Relaxed structures from a DFT study of Ga on Si's site near the interface of Si3N4 on the polar faces of GaN

They can include metastable forms and reference structures, such as a clean host or a free molecule. Learned potentials proposed many of the starting structures, and made any amorphous part.

A periodic cell (Ga151H42N292Si99, net moment 1 μB), relaxed in HSE06:
584
Lattice="11.0371 11.4701 0 -11.9201 11.4701 0 -0.2932 -0.2245 23.9293" pbc="T T T"
H -4.248 10.31 0.022
H 7.224 10.307 0.06
N -1.745 12.693 0.446
N 0.036 6.621 0.534
N 9.721 12.692 0.475
N -0.4 18.085 0.535
N -2.297 4.402 0.693
N -2.724 15.861 0.689
N 5.672 16.433 0.744
N 0.762 3.556 0.841
N 2.173 8.855 0.849
N -0.934 9.629 0.791
N -7.163 11.08 0.78
N 4.292 11.114 0.81
N -4.919 13.43 0.823
N 6.567 13.423 0.814
N -8.072 14.175 0.847
N 3.427 14.159 0.81
N 0.338 15.027 0.84
N -5.78 16.444 0.766
N 1.729 20.32 0.839
N -1.379 21.099 0.798
N 3.061 5.769 0.888
N -3.173 7.351 0.921
N -6.209 8.072 0.899
N 5.267 8.076 0.924
N -10.229 11.895 0.869
N 1.25 11.899 0.874
N 2.622 17.237 0.876
N -3.61 18.821 0.935
N -4.056 10.399 1.007
N 7.42 10.399 1.044
Ga -1.339 7.831 1.345
Ga -2.241 10.966 1.317
Ga 9.234 10.961 1.338
Ga -3.174 13.962 1.255
Ga 8.309 13.962 1.268
Ga -1.781 19.301 1.35
Ga 0.409 1.674 1.374
Ga -0.521 4.872 1.416
Ga -3.641 5.557 1.447
Ga 4.759 6.255 1.419
Ga 1.786 7.026 1.364
Ga 0.846 10.176 1.401
Ga -0.035 13.145 1.37
Ga -6.222 14.639 1.415
Ga 5.264 14.627 1.415
Ga -0.957 16.336 1.415
Ga 4.312 17.729 1.42
Ga 1.344 18.49 1.365
Ga 0.401 21.645 1.398
Ga 2.585 4.074 1.467
Ga -7.558 9.333 1.496
Ga 3.919 9.339 1.512
Ga -5.384 11.738 1.457
Ga 6.091 11.737 1.475
Ga -8.538 12.363 1.458
Ga 2.929 12.371 1.486
Ga 2.159 15.539 1.453
Ga -4.065 17.025 1.456
Ga -4.474 8.613 1.558
Ga 7.005 8.606 1.579
N 0.356 1.738 3.348
N -0.511 4.83 3.338
N -1.372 7.842 3.309
N -2.257 10.935 3.298
N 9.222 10.934 3.316
N -0.086 13.21 3.345
N -3.119 13.972 3.274
N 8.357 13.972 3.28
N -0.947 16.298 3.337
N -1.81 19.312 3.316
N 2.57 3.996 3.41
N -3.607 5.546 3.369
N 4.818 6.314 3.392
N 1.693 7.088 3.354
N -7.567 9.361 3.414
N 3.912 9.365 3.428
N 0.815 10.121 3.374
N -5.385 11.663 3.407
N 6.092 11.666 3.422
N -8.442 12.414 3.409
N 3.033 12.42 3.425
N -6.264 14.729 3.375
N 5.215 14.727 3.37
N 2.137 15.463 3.399
N -4.04 17.016 3.38
N 4.377 17.784 3.386
N 1.253 18.555 3.35
N 0.374 21.588 3.37
N -4.474 8.611 3.462
N 7.006 8.608 3.482
Ga 0.803 3.507 4.001
Ga -2.267 4.268 3.981
Ga 3.026 5.803 3.98
Ga -0.05 6.599 4.016
Ga -3.126 7.331 4.011
Ga 2.122 8.858 4.028
Ga -0.949 9.643 3.977
Ga -4.02 10.425 4.008
Ga 7.458 10.423 4.021
Ga -10.236 11.917 3.99
Ga 1.238 11.919 3.996
Ga -1.829 12.704 3.995
Ga 9.652 12.703 4.003
Ga -4.905 13.465 3.959
Ga 6.575 13.465 3.971
Ga -8.017 14.201 4.03
Ga 3.463 14.204 4.039
Ga 0.366 14.978 3.996
Ga -2.705 15.735 3.982
Ga -5.814 16.498 4.023
Ga 5.662 16.497 4.021
Ga 2.584 17.272 3.977
Ga -0.492 18.068 4.017
Ga -3.564 18.799 4.023
Ga 1.682 20.327 4.022
Ga -1.388 21.111 3.985
Ga -6.247 8.082 4.057
Ga 5.231 8.079 4.067
Ga -7.133 11.155 4.059
Ga 4.345 11.156 4.072
N -2.265 4.274 5.933
N 3.021 5.803 5.947
N -0.952 9.646 5.936
N -4.912 13.457 5.931
N 6.565 13.457 5.939
N -2.705 15.745 5.934
N 2.579 17.275 5.943
N -1.393 21.115 5.944
N -1.388 1.222 5.965
N 0.807 3.509 5.956
N -0.067 6.581 5.962
N -3.136 7.342 5.952
N -6.252 8.096 5.99
N 5.226 8.094 6
N -9.35 8.874 5.97
N 2.129 8.874 5.976
N -4.024 10.414 5.958
N 7.453 10.413 5.972
N -7.136 11.159 6.001
N 4.342 11.159 6.012
N -10.233 11.926 5.964
N 1.245 11.927 5.967
N -1.828 12.693 5.958
N -8.018 14.212 5.98
N 3.461 14.213 5.985
N 0.367 14.982 5.952
N -5.804 16.502 5.965
N 5.673 16.501 5.961
N -0.509 18.053 5.963
N -3.577 18.813 5.964
Ga 0.379 1.73 6.626
Ga -2.716 2.493 6.591
Ga 2.576 4.023 6.598
Ga -0.5 4.787 6.59
Ga -3.594 5.553 6.561
Ga 4.783 6.297 6.602
Ga 1.712 7.082 6.593
Ga -1.377 7.877 6.599
Ga -4.474 8.625 6.572
Ga 7.003 8.623 6.584
Ga -7.587 9.372 6.61
Ga 3.893 9.369 6.62
Ga 0.806 10.15 6.621
Ga -10.671 10.15 6.623
Ga -2.263 10.911 6.61
Ga 9.215 10.909 6.619
Ga -5.36 11.679 6.597
Ga 6.118 11.678 6.609
Ga -8.475 12.435 6.622
Ga 3.003 12.435 6.628
Ga -0.063 13.203 6.623
Ga -3.158 13.964 6.586
Ga -6.247 14.713 6.592
Ga 5.232 14.714 6.596
Ga 2.133 15.495 6.598
Ga -0.942 16.26 6.591
Ga -4.036 17.022 6.568
Ga 4.341 17.771 6.594
Ga 1.268 18.556 6.591
Ga -1.819 19.346 6.607
N -2.726 2.498 8.544
N -0.491 4.79 8.542
N -3.6 5.568 8.496
N -6.694 6.294 8.541
N 4.785 6.289 8.549
N 1.714 7.088 8.534
N -1.373 7.906 8.548
N -4.482 8.631 8.515
N 6.992 8.63 8.528
N -7.593 9.362 8.549
N -3.164 13.973 8.539
N -6.256 14.709 8.543
N 5.222 14.709 8.545
N -0.935 16.268 8.542
N -4.044 17.04 8.504
N 1.267 18.565 8.532
N 0.384 1.728 8.599
N 2.573 4.019 8.556
N 3.889 9.359 8.558
N -10.668 10.15 8.594
N 0.812 10.151 8.591
N -2.266 10.913 8.57
N 9.21 10.909 8.579
N -5.374 11.668 8.558
N 6.103 11.667 8.57
N -8.478 12.438 8.576
N 3.002 12.438 8.583
N -0.056 13.202 8.595
N 2.13 15.494 8.555
N -1.817 19.377 8.557
Ga -2.277 4.302 9.127
Ga -5.352 5.021 9.147
Ga -0.058 6.601 9.134
Ga -3.147 7.357 9.116
Ga -6.246 8.092 9.128
Ga 5.23 8.082 9.146
Ga -2.721 15.777 9.132
Ga -0.501 18.076 9.144
Ga -3.591 18.827 9.129
Ga -1.397 1.228 9.2
Ga 0.831 3.514 9.239
Ga 3.01 5.8 9.197
Ga -9.35 8.863 9.224
Ga 2.129 8.86 9.219
Ga -4.037 10.402 9.184
Ga 7.438 10.399 9.198
Ga -7.162 11.145 9.174
Ga 4.317 11.143 9.186
Ga -1.838 12.703 9.192
Ga 6.546 13.45 9.197
Ga -4.93 13.452 9.187
Ga -8.026 14.222 9.214
Ga 3.45 14.225 9.211
Ga 0.382 14.991 9.233
Ga -5.795 16.489 9.16
Ga 2.564 17.279 9.186
Ga -0.936 9.681 9.282
Ga -10.217 11.913 9.283
Ga 1.26 11.915 9.282
Ga -1.379 21.151 9.291
N -3.138 7.38 11.03
N -3.584 18.854 11.043
N -1.424 1.242 11.141
N -2.286 4.341 11.05
N -5.341 4.992 11.095
N 3 5.801 11.141
N -0.065 6.634 11.052
N 5.24 8.047 11.082
N -6.233 8.067 11.062
N -7.201 11.098 11.11
N 4.277 11.094 11.124
N -1.863 12.721 11.132
N -2.731 15.821 11.056
N -5.782 16.455 11.11
N 2.554 17.288 11.127
N -0.51 18.115 11.065
N 0.824 3.527 11.235
N -9.339 8.84 11.184
N 2.138 8.834 11.173
N -4.051 10.401 11.153
N 7.421 10.399 11.168
N -4.93 13.436 11.154
N 6.539 13.434 11.168
N -8.027 14.229 11.168
N 3.444 14.237 11.166
N 0.371 15.008 11.225
N -0.929 9.745 11.315
N -10.206 11.898 11.262
N 1.271 11.901 11.264
N -1.373 21.216 11.326
Ga -0.522 4.866 11.646
Ga -2.712 2.566 11.697
Ga -3.612 5.626 11.711
Ga 4.791 6.248 11.705
Ga -6.685 6.274 11.662
Ga -1.39 7.897 11.725
Ga -4.479 8.593 11.695
Ga 6.99 8.591 11.714
Ga -7.552 9.291 11.745
Ga -5.446 11.632 11.714
Ga 6.03 11.626 11.742
Ga -3.152 14.044 11.698
Ga -0.972 16.349 11.657
Ga -4.058 17.103 11.727
Ga -1.842 19.372 11.747
Ga 0.348 1.712 11.847
Ga 1.67 7.052 11.807
Ga 3.921 9.278 11.75
Ga -0.095 13.191 11.84
Ga -6.258 14.689 11.774
Ga 5.215 14.701 11.766
Ga 1.224 18.53 11.823
Ga 2.601 4.052 11.922
Ga -2.354 11.008 11.858
Ga 9.118 11 11.874
Ga -8.433 12.436 11.858
Ga 3.044 12.44 11.855
Ga 2.143 15.537 11.889
Ga -10.557 10.111 12.016
Ga 0.925 10.104 12.007
H 0.21 1.506 13.389
H -8.175 12.582 13.444
H 3.317 12.61 13.437
H -0.24 13.014 13.383
N -2.529 2.949 13.546
N -6.47 6.141 13.547
N -5.814 11.48 13.548
N -2.988 14.439 13.55
N -0.684 5.19 13.576
N -3.399 5.772 13.626
N 5.008 6.091 13.598
N -1.483 7.807 13.62
N -4.49 8.288 13.586
N 6.965 8.3 13.606
N 5.658 11.476 13.58
N -1.143 16.688 13.591
N -3.851 17.266 13.645
N -1.947 19.305 13.645
N 1.395 7.121 13.725
N -7.43 8.699 13.741
N 4.04 8.67 13.734
N 0.938 18.613 13.748
N 2.95 4.262 13.798
N 2.451 15.807 13.761
N -2.898 11.481 13.929
N -6.346 14.594 13.866
N 5.102 14.641 13.869
H -0.021 4.524 14.001
N -9.931 9.821 13.977
N 1.564 9.804 13.957
N 8.56 11.46 13.97
H -0.479 16.024 14.011
Si -2.325 4.571 14.071
Si -3.078 7.414 14.142
H -7.232 9.634 14.124
H 4.247 9.6 14.123
H -5.377 14.845 14.086
H 6.066 14.915 14.088
Si -2.783 16.061 14.085
Si -0.219 6.823 14.249
Si -5.986 7.632 14.178
Si 5.478 7.606 14.186
Si -3.542 18.91 14.179
Si 4.048 16.189 14.29
Si -0.684 18.325 14.278
H -0.004 14.149 14.446
Si -7.369 16.107 14.357
H 0.448 2.642 14.454
Si 2.374 8.318 14.484
H -2.157 10.989 14.477
H 9.304 10.971 14.515
Si 1.93 19.818 14.484
Si -4.518 11.185 14.618
Si -6.32 12.804 14.581
Si 5.157 12.831 14.57
Si 6.937 11.185 14.685
Si -3.09 13.197 14.706
Si 8.397 13.183 14.706
N 0.551 3.387 15.145
N 0.095 14.884 15.149
Si 0.902 10.598 15.245
Si 1.702 15.435 15.247
Si 2.177 3.889 15.268
Si -10.601 10.587 15.283
N -4.664 12.848 15.282
N 6.809 12.877 15.283
N -10.405 12.263 15.531
N 1.073 12.285 15.474
N -2.269 4.327 15.736
N -0.802 10.655 15.663
N -2.727 15.802 15.749
N -1.261 22.114 15.713
N -2.998 7.86 15.847
N -8.55 14.193 15.847
N 2.906 14.27 15.796
N -1.382 1.829 15.903
N -5.778 7.661 15.891
N 5.664 7.664 15.881
N -4.876 10.179 15.925
N -7.255 11.928 15.904
N 4.188 12.016 15.892
N -1.826 13.313 15.9
N -3.485 19.358 15.886
N -0.378 6.77 15.994
N 4.149 16.447 15.996
N -0.867 18.273 16.027
N 6.565 10.242 16.053
N -7.216 16.282 16.087
Si -0.869 3.448 16.16
N -8.672 8.041 16.171
N 2.783 7.988 16.171
Si 2.567 12.7 16.216
Si -1.319 14.935 16.169
Si -0.107 0.803 16.304
H -2.416 5.116 16.348
Si -0.543 12.282 16.257
Si -8.897 12.634 16.287
N 1.95 5.224 16.399
Si -4.428 8.591 16.43
H -2.891 16.583 16.368
N 1.457 16.731 16.426
Si 6.982 8.592 16.493
H 6.173 13.842 16.766
Si 4.114 14.95 16.816
Si -1.642 7.596 16.871
Si -7.095 7.941 16.887
Si 4.37 7.916 16.909
N -10.209 10.01 16.921
N 1.29 10.023 16.88
Si -6.193 10.867 16.918
Si -2.147 19.072 16.93
Si 5.148 10.923 16.959
Si -7.384 14.792 16.986
Si 0.495 5.727 17.142
H -5.499 13.512 17.073
Si 3.445 5.378 17.199
Si 2.951 16.916 17.199
Si 0.002 17.23 17.166
Si -0.354 10.209 17.281
Si -0.825 21.674 17.339
N 5.494 14.241 17.432
N -7.228 9.581 17.517
N 4.18 9.577 17.474
N -0.409 4.18 17.606
Si 2.481 9.116 17.586
Si -8.965 9.163 17.607
N -0.863 15.671 17.616
N -6.228 13.807 17.726
H -4.63 6.063 17.81
H -5.09 17.427 17.849
N -1.153 8.918 17.917
N -9.315 12.804 17.936
N 2.145 12.825 17.865
N -0.151 0.335 18.029
N -0.562 11.798 17.981
N -1.648 20.395 17.977
N -2.034 6.45 18.061
N 4.075 6.668 18.109
N -4.372 8.764 18.147
N -2.505 17.889 18.113
N 3.617 18.19 18.102
N 3.502 3.985 18.205
N 6.94 8.64 18.175
N -5.053 11.578 18.177
H 1.523 12.123 18.24
N 3.14 15.477 18.159
N 5.942 11.749 18.31
H -9.874 12.069 18.341
N 0.619 6.719 18.562
H -3.117 13.586 18.623
N 0.159 18.222 18.595
Si -3.497 6.03 18.751
Si -3.98 17.441 18.812
Si -4.071 10.357 18.877
Ga 7.251 10.474 18.911
Si 5.526 13.297 18.859
Si 2.377 14.157 18.873
Si -1.393 3.875 19.047
Si -9.23 14.175 18.95
N -2.24 13.661 19.13
Si -1.848 15.347 19.062
N -1.824 2.207 19.199
Si -6 12.728 19.157
N -9.348 8.84 19.343
N 2.12 8.755 19.311
N -3.06 4.5 19.357
Si -0.883 6.503 19.366
Si -1.512 12.145 19.419
N -3.53 15.878 19.365
Si -1.337 17.961 19.407
Si -1.097 0.665 19.477
N -2.454 10.663 19.495
Si -1.297 9.297 19.624
N 9.022 10.682 19.636
H 8.285 13.689 19.616
Si -4.952 8.128 19.712
Si 6.48 8.061 19.733
Si -1.825 20.77 19.692
Si 4.272 6.162 19.824
N 3.82 13.531 19.77
Si 3.84 17.782 19.817
Si 1.617 7.208 19.923
Si 1.163 18.739 19.934
N 1.319 2.99 19.985
N -6.924 11.378 19.955
N 1.162 14.499 20.049
N -0.517 4.968 20.064
N 3.968 10.619 20.106
N -8.072 13.729 20.115
N -0.908 16.397 20.071
N -3.962 6.844 20.233
N -6.471 16.298 20.172
N 4.987 16.405 20.177
N 2.556 5.783 20.26
N -1.555 7.777 20.304
N -6.556 7.932 20.269
N -4.801 9.749 20.316
N 6.132 14.105 20.264
N 2.149 17.344 20.259
N -4.411 18.281 20.269
N -2.012 19.22 20.348
N 4.885 7.725 20.379
N 6.524 9.623 20.444
N -5.482 13.9 20.381
Si -4.787 15.481 20.445
Si -4.327 4.259 20.452
N 0.087 9.896 20.509
Si 1.887 10.05 20.511
N -9.767 11.768 20.519
N 1.769 11.824 20.498
Si 1.138 4.619 20.614
Si -9.743 10.045 20.596
Si 0.786 16.126 20.62
N -0.44 21.323 20.633
Si 3.434 12.088 20.708
Si 4.564 14.809 20.707
Si -6.669 9.74 20.803
Si -8.132 12.174 20.804
Si -6.987 14.774 20.777
Si 4.759 9.375 21.025
Si 1.146 1.574 21.084
H -0.27 10.674 21.067
N -0.872 12.423 21.122
Si 0.759 13.052 21.072
N -0.462 0.904 21.211
H -0.796 22.133 21.156
N 0.716 7.323 21.533
Si -2.753 7.368 21.459
H 0.228 8.218 21.492
Si -3.222 18.797 21.482
H -0.273 19.665 21.511
N 0.274 18.804 21.551
N -8.308 9.872 21.677
N 3.032 9.678 21.919
Si -4.183 10.082 21.915
Si 7.251 9.998 21.957
N -3.504 11.734 22.141
N -4.127 4.378 22.195
N 7.915 11.68 22.222
N -4.537 15.735 22.185
N 0.772 4.8 22.322
N -3.258 8.724 22.321
N 4.077 15.022 22.329
N 0.387 16.271 22.324
N -1.919 6.013 22.351
N 8.214 8.669 22.38
N -5.916 10.145 22.401
H -4.312 12.294 22.432
N 3.731 12.366 22.377
N -7.378 15.069 22.425
N -2.344 17.446 22.353
Si -1.671 1.213 22.541
N -1.375 3.009 22.541
N -7.832 12.392 22.479
Si -2.073 12.717 22.503
N -1.765 14.485 22.534
N 1.693 2.289 22.558
H -6.116 6.081 22.556
H 5.511 6.087 22.552
Si -0.153 6.215 22.631
N 5.501 9.995 22.55
N 1.265 13.723 22.576
Si -0.585 17.669 22.638
H 7.15 12.187 22.681
Si -2.93 15.837 22.843
Si -2.502 4.393 22.853
Si -6.114 16.166 22.943
Si 5.309 16.179 22.929
Si 0.377 3.329 23.048
Si -7.401 10.816 22.96
Si 4.042 10.776 23
Si 3.012 13.799 23.027
Si -0.029 14.801 23.05
Si -8.481 13.857 23.056
H -1.29 9.39 23.702
H 1.491 20.101 23.749
H -1.752 20.858 23.709
H -3.513 7.291 23.841
H -6.466 7.903 23.811
H 5.023 7.927 23.838
H 1.949 8.653 23.758
H -3.956 18.788 23.857
